Simulation summary

Q: What does DFT (PBEsol) give for tetragonal CuAl2 [I4/mcm] (C16-type structure)?
A: The unit-cell parameter a is 5.997 Å and the c lattice constant is 4.826 Å.
Experiment gives it a = 6.062, c = 4.89 Å (tetragonal).